Crystal	Symmetry	Functional	Result
Cu2AlBO4	I-4	HSE06	calculated min. direct gap 2.33 eV
MnIr<sub>3</sub>	#221	r2SCAN+DMFT at 600 K with a fixed double counting, paramagnetic	gap in the paramagnetic DMFT spectral function 0.0 eV; maximum DMFT instantaneous local moment √⟨m_z²⟩ 2.56 μ_B; DMFT long-time local moment along one axis in the paramagnetic state, maximum over sites 1.60 μ_B
WC-type ZrSe	#187	r2SCAN	magnetic moment 0.0 μ_B/atom
Hf<sub>3</sub>RuRh<sub>4</sub>	#55	r2SCAN	mean atomic volume 16 Å^3/atom